First-principles data

formula; symmetry; system; method; remark; defect formation enthalpy ΔHf [eV]
Si5GeN8; Pm; neutral N vacancy (site 2 of 8), 28-atom cell, from the pure elements; PBEsol+D3(BJ); doubtful: it includes the strain energy of another functional's geometry; 5.3
monoclinic Mo4S3Se4Te; #8; neutral V(Se) center (site 4 of 4), 24-atom cell, chemical potentials of the pure elements; optB88-vdW; -; 3.0
hexagonal NbS2Se2W; #187; neutral V(Nb) center, 24-atom cell, chemical potentials of the pure elements; DFT-PBE; doubtful: it includes the strain energy of another functional's geometry; 3.5
NbS; P-3m1; neutral C interstitial, 36-atom cell, Nb-rich; WC; doubtful: it includes the strain energy of another functional's geometry; 2.7
orthorhombic Cd3S2Se; #44; neutral V(Cd) center (next to 2 S and 2 Se), 30-atom cell, chemical potentials of the pure elements; DFT-PBEsol; -; 3.3
tetragonal Ni3V13; #123; neutral Vac(Ni) center (site 2 of 3), supercell of 32 atoms, under nickel-rich conditions; PET-OMat-S (machine-learned potential); -; 2.1
trigonal Ge11Si; #156; neutral V(Ge) center (site 6 of 11), supercell of 48 atoms, under silicon-rich conditions; DFT (r2SCAN); doubtful: it includes the strain energy of another functional's geometry; 3.5
trigonal NbS4Sn; #156; neutral Sn(i) center, 24-atom cell, chemical potentials of the pure elements; PBE+D3(BJ); -; 0.4
Sn2PtS4Se2; P-3m1; neutral Pt-on-Sn antisite, 36-atom cell, from the pure elements; DFT (LDA); doubtful: it includes the strain energy of another functional's geometry; -0.2
PtInGa; F-43m; neutral Pt-on-In antisite, 24-atom cell, from the pure elements; DFT-PBEsol; -; 0.6
tetragonal AsB2N; #115; neutral As(N) center, 32-atom cell, chemical potentials of the pure elements; r2SCAN+rVV10; doubtful: it includes the strain energy of another functional's geometry; 0.1
2H-GaS; -; neutral Ga(i) center, supercell of 32 atoms, under gallium-rich conditions; r2SCAN+D3(BJ); doubtful: it includes the strain energy of another functional's geometry; 2.1